Computed values

DFT-PBEsol gives AgAuHg₂S₂ (space group P1̄) (remark: doubtful: the cell and its end members may not have kept one structure) an energy of mixing from AuHgS and AgHgS in the C2/m structure of -3.292 meV/atom.